Calculated properties

Within HSE06 ΔSCF on r2SCAN geometries, the metal atom (of those within 4 Å) whose 1s level changes most at an O vacancy (charge +2) in amorphous InGaZnO4 (remark: not checked against measurements; a learned potential made the glass; without the cell's charged background, about 0.2 eV higher per unit of positive charge; some sites include a lasting rearrangement of the glass) is found to have a core-level Zn 2p binding-energy shift (relative to its element's mean in the defect-free film, mean over the 23 sites where it's bonded to 4 O) of 0.38 eV.